Compound	Space group	Case	Functional	Calculated band gap E_g [eV]
Mn3GaN	Pm-3m, cubic	spins alternating (111) planes	r²SCAN	0.0